Simulation summary

gaseous ZrCl(NMe2)⁻, doublet, anion of: chloro(dimethylamido)zirconium by PBE0-D3(BJ)//ωB97X-D3(BJ) => electronic energy difference E(quartet) − E(doublet) 0.18 eV
gaseous Ru(acac), name: (acetylacetonato)ruthenium by ωB97M-V//ωB97X-D3(BJ) (remark: a ground state's spin is unsure) => electronic energy difference E(quartet) − E(doublet) 0.14 eV
gaseous MoCl2(CO)2⁺, doublet, cation of: dicarbonyldichloromolybdenum by B2GP-PLYP-D3(BJ)//ωB97X-D3(BJ) => electronic energy difference E(quartet) − E(doublet) 0.47 eV
gaseous Mo(C6H6)(CO)⁻, doublet, anion of: (benzene)(carbonyl)molybdenum by r²SCAN-D4//ωB97X-D3(BJ) => electronic energy difference E(quartet) − E(doublet) 0.23 eV